Simulation summary

According to r2SCAN, a Zn atom (neighbours O at 1.99, 1.99 and 2.03 Å; H at 1.76 Å; nearest metal Ga at 2.89 Å; 1.76 Å from the defect) at an O vacancy holding one H (charge +1; as H on metal; the missing O was bonded to 3 In and 1 Zn; nearest metals In at 1.8 Å, In at 2.5 Å, In at 2.8 Å, In at 2.9 Å and Zn at 3.0 Å) in amorphous InGaZnO₄ with a low mass density of 5.53 g cm⁻³ (remark: not checked against measurements; a learned potential made the glass; without the cell's charged background, about 0.2 eV higher per unit of positive charge; with the core hole its sign may differ) has an initial-state Zn 1s binding-energy shift (relative to its element's mean in the defect-free film) of 0.78 eV and an initial-state Zn 1s binding-energy shift (relative to the same atom without the defect) of 0.24 eV.
According to r2SCAN, a Zn atom (bonded to 4 O; 3.27 Å from the defect) at an O vacancy (charge 0; the missing O was bonded to 1 In, 1 Ga and 1 Zn; nearest metals Ga at 1.4 Å, In at 1.8 Å, Zn at 2.4 Å, Zn at 3.2 Å and Zn at 3.3 Å) in amorphous mixed oxide of indium, gallium and zinc in the atomic proportions 1:1:2 (remark: not checked against measurements; a learned potential made the glass; with the core hole its sign may differ) has an initial-state Zn 1s binding-energy shift (relative to its element's mean in the defect-free film) of -0.46 eV and an initial-state Zn 1s binding-energy shift (relative to the same atom without the defect) of -0.09 eV.
At the r2SCAN level, a Zn atom (with a share of the trapped electrons; neighbours O at 1.91, 2.12 and 2.13 Å; nearest metal Zn at 2.39 Å; 4.11 Å from the defect) at interstitial H (charge -1; as a hydroxyl; nearest metals Zn at 2.3 Å, Zn at 2.4 Å, Zn at 2.8 Å, Zn at 2.8 Å and In at 2.8 Å) in amorphous mixed oxide of indium, gallium and zinc in the atomic proportions 5:1:6 (remark: not checked against measurements; a learned potential made the glass; it may ionize in a larger cell; metals trap two of the electrons, and in HSE06 such forms are almost never as stable as charge +1; includes a lasting rearrangement of the glass; without the cell's charged background, about 0.2 eV higher per unit of positive charge; with the core hole its sign may differ) shows an initial-state Zn 1s binding-energy shift (relative to its element's mean in the defect-free film) of 1.03 eV and an initial-state Zn 1s binding-energy shift (relative to the same atom without the defect) of 0.86 eV.
At the r2SCAN level, a Zn atom (bonded to 4 O; 2.65 Å from the defect) at interstitial H (charge -1; as a hydroxyl; nearest metals Ga at 2.3 Å, Zn at 2.3 Å, Zn at 2.4 Å, Zn at 2.6 Å and Zn at 2.7 Å) in amorphous oxide of Ga and Zn in the atomic ratio 1:2 (remark: not checked against measurements; a learned potential made the glass; metals trap two of the electrons, and in HSE06 such forms are almost never as stable as charge +1; includes a lasting rearrangement of the glass; without the cell's charged background, about 0.2 eV higher per unit of positive charge; with the core hole its sign may differ) shows an initial-state Zn 1s binding-energy shift (relative to its element's mean in the defect-free film) of -0.01 eV and an initial-state Zn 1s binding-energy shift (relative to the same atom without the defect) of -0.34 eV.
At the r2SCAN level, a Zn atom (bonded to 3 O and 1 H; to 4 O without the defect; 1.74 Å from the defect) at an O vacancy holding one H (charge -1; as H on metal; the missing O was bonded to 1 Ga and 2 Zn; nearest metals Ga at 1.9 Å, Zn at 2.0 Å, Zn at 2.5 Å, Zn at 3.5 Å and Zn at 3.6 Å) in amorphous mixed oxide of indium, gallium and zinc in the atomic proportions 1:1:4 (remark: not checked against measurements; a learned potential made the glass; metals trap two of the electrons, and in HSE06 such forms are almost never as stable as charge +1; includes a lasting rearrangement of the glass; without the cell's charged background, about 0.2 eV higher per unit of positive charge; with the core hole its sign may differ) shows an initial-state Zn 1s binding-energy shift (relative to its element's mean in the defect-free film) of 0.62 eV and an initial-state Zn 1s binding-energy shift (relative to the same atom without the defect) of 0.93 eV.
According to r2SCAN, a Zn atom (neighbours O at 1.95, 1.98, 2.05 and 2.07 Å; nearest metal In at 3.11 Å) in amorphous mixed oxide of indium, gallium and zinc in the atomic proportions 1:3:6 (melt-quench model no. 3, without defects) (remark: not checked against measurements; a learned potential made the glass) has an initial-state Zn 1s binding-energy shift (relative to its element's mean in the defect-free film) of -0.27 eV.